{"compound": "Q³ α-cristobalite SiO2(101) surface (4.9 SiOH nm⁻²)", "system": "band of the Mo-O stretch of O bonded to Mo (one mode per cell) at the reacting site after the step O-MoOCl3* + H2S → O-MoOCl2(SH)* + HCl (earlier: MoOCl4 binds at O-H and loses Cl as HCl), cell covering 1.6 square nanometres", "method": "rev-vdW-DF2", "remark": "the product may have lower forms", "⟨d⟩ of the stretching bonds [angstrom]": 1.673}